Simulation summary

Compound  Symmetry  Method  Result
Cu2MnGaS4  I-42m  r²SCAN with spin–orbit coupling  magneto-crystalline anisotropy energy density K$_{MCA}$ -0.22 MJ/m³; magnetocrystalline anisotropy energy -0.21 meV per magnetic atom
Cu-Fe-Ga compound Cu$_2$FeGa  P4/mmm, no. 123  r²SCAN with spin–orbit coupling  magneto-crystalline anisotropy energy density K$_{MCA}$ 0.38 MJ/m³; magnetocrystalline anisotropy energy 0.12 meV per magnetic atom
V5Se2S6  C2/m  r²SCAN with spin–orbit coupling  magneto-crystalline anisotropy energy density K$_{MCA}$ 0.10 MJ/m³; magnetocrystalline anisotropy energy 0.031 meV per magnetic atom
V-Mn-Al compound V$_4$MnAl  C2/m, no. 12  r²SCAN with spin–orbit coupling  magneto-crystalline anisotropy energy density K$_{MCA}$ 0.049 MJ/m³; magnetocrystalline anisotropy energy 0.0049 meV per magnetic atom
Mn-Pt-Au compound MnPtAu$_2$  I4/mmm, no. 139  r²SCAN with spin–orbit coupling  magneto-crystalline anisotropy energy density K$_{MCA}$ -0.62 MJ/m³; magnetocrystalline anisotropy energy -0.25 meV per magnetic atom
Ti$_2$Co$_3$Si$_2$ (titanium cobalt silicide)  R3m, no. 160  r²SCAN with spin–orbit coupling  magneto-crystalline anisotropy energy density K$_{MCA}$ 0.068 MJ/m³; magnetocrystalline anisotropy energy 0.037 meV per magnetic atom
monoclinic Co$_2$NiSe$_4$  -  r²SCAN with spin–orbit coupling  magneto-crystalline anisotropy energy density K$_{MCA}$ 0.0090 MJ/m³; magnetocrystalline anisotropy energy 0.0065 meV per magnetic atom
Zr$_6$MnSi$_2$ (zirconium manganese silicide)  P$\bar{6}$2m, no. 189  r²SCAN with spin–orbit coupling  magneto-crystalline anisotropy energy density K$_{MCA}$ -0.015 MJ/m³; magnetocrystalline anisotropy energy -0.017 meV per magnetic atom
La2FeRuSi2  P-4m2  r²SCAN with spin–orbit coupling  magneto-crystalline anisotropy energy density K$_{MCA}$ -0.30 MJ/m³; magnetocrystalline anisotropy energy -0.23 meV per magnetic atom
OsBr$_2$F$_2$  Cmmm, no. 65  r²SCAN with spin–orbit coupling  magneto-crystalline anisotropy energy density K$_{MCA}$ 2.53 MJ/m³; magnetocrystalline anisotropy energy 1.6 meV per magnetic atom
V-Mn-Al compound V$_{12}$MnAl$_3$  Pmmm, no. 47  r²SCAN with spin–orbit coupling  magneto-crystalline anisotropy energy density K$_{MCA}$ 0.014 MJ/m³; magnetocrystalline anisotropy energy 0.019 meV per magnetic atom; anisotropy field 0.18 T; magnetic hardness parameter 0.66; theoretical maximum energy product 8 kJ/m³
Fe-Pt compound Fe$_3$Pt$_5$  C2/c, no. 15  r²SCAN with spin–orbit coupling  magneto-crystalline anisotropy energy density K$_{MCA}$ 1.11 MJ/m³; magnetocrystalline anisotropy energy 0.27 meV per magnetic atom
Pd-Cu-Ag compound Pd$_9$Cu$_2$Ag  P4/mmm, no. 123  r²SCAN with spin–orbit coupling  magneto-crystalline anisotropy energy density K$_{MCA}$ -0.029 MJ/m³; magnetocrystalline anisotropy energy -0.0035 meV per magnetic atom; μ₀M_spin 0.08 T
Ni$_2$RhSe$_4$ (nickel rhodium selenide)  Imma, no. 74  r²SCAN with spin–orbit coupling  magneto-crystalline anisotropy energy density K$_{MCA}$ 0.021 MJ/m³; magnetocrystalline anisotropy energy 0.0083 meV per magnetic atom
Zr$_6$FeP$_2$ (zirconium iron phosphide)  P$\bar{6}$2m, no. 189  r²SCAN with spin–orbit coupling  magneto-crystalline anisotropy energy density K$_{MCA}$ 0.21 MJ/m³; magnetocrystalline anisotropy energy 0.22 meV per magnetic atom
GaCr$_3$VSe$_8$ (gallium chromium vanadium selenide)  R3m, no. 160  r²SCAN with spin–orbit coupling  magneto-crystalline anisotropy energy density K$_{MCA}$ 0.42 MJ/m³; magnetocrystalline anisotropy energy 0.18 meV per magnetic atom; anisotropy field 2.5 T; magnetic hardness parameter 1.74; theoretical maximum energy product 34 kJ/m³
Ti-Au-In compound Ti$_3$Au$_4$In  P4/mmm, no. 123  r²SCAN with spin–orbit coupling  magneto-crystalline anisotropy energy density K$_{MCA}$ -1.24 MJ/m³; magnetocrystalline anisotropy energy -0.36 meV per magnetic atom
CoNi2  Cmcm  r²SCAN with spin–orbit coupling  magneto-crystalline anisotropy energy density K$_{MCA}$ 0.51 MJ/m³; magnetocrystalline anisotropy energy 0.034 meV per magnetic atom; anisotropy field 1.0 T; magnetic hardness parameter 0.64; theoretical maximum energy product 309 kJ/m³
Fe$_2$Sb (iron antimonide)  P4/nmm, no. 129  r²SCAN with spin–orbit coupling  magneto-crystalline anisotropy energy density K$_{MCA}$ -1.93 MJ/m³; magnetocrystalline anisotropy energy -0.29 meV per magnetic atom
ZrMn$_6$Ge$_6$ (zirconium manganese germanide)  P6/mmm, no. 191  r²SCAN with spin–orbit coupling  magneto-crystalline anisotropy energy density K$_{MCA}$ -0.21 MJ/m³; magnetocrystalline anisotropy energy -0.041 meV per magnetic atom
CrNi6Rh  P-6m2  r²SCAN with spin–orbit coupling  magneto-crystalline anisotropy energy density K$_{MCA}$ 0.21 MJ/m³; magnetocrystalline anisotropy energy 0.017 meV per magnetic atom; anisotropy field 0.48 T; magnetic hardness parameter 0.47; theoretical maximum energy product 236 kJ/m³
Ni-Pd-Cu compound NiPd$_2$Cu  R$\bar{3}$m, no. 166  r²SCAN with spin–orbit coupling  magneto-crystalline anisotropy energy density K$_{MCA}$ 0.14 MJ/m³; magnetocrystalline anisotropy energy 0.047 meV per magnetic atom; anisotropy field 1.3 T
VSrH$_2$O  I4/mcm, no. 140  r²SCAN with spin–orbit coupling  magneto-crystalline anisotropy energy density K$_{MCA}$ -0.043 MJ/m³; magnetocrystalline anisotropy energy -0.015 meV per magnetic atom
Ni-Pt compound NiPt  Cmcm, no. 63  r²SCAN with spin–orbit coupling  magneto-crystalline anisotropy energy density K$_{MCA}$ 0.84 MJ/m³; magnetocrystalline anisotropy energy 0.14 meV per magnetic atom; anisotropy field 3.4 T; magnetic hardness parameter 1.68; theoretical maximum energy product 74 kJ/m³